| Compound | Space group | Method | Theoretical band gap [eV] |
|---|---|---|---|
| Be5Te3Se2 | I-4m2 | GW (G₀W₀@r²SCAN) | 3.29 |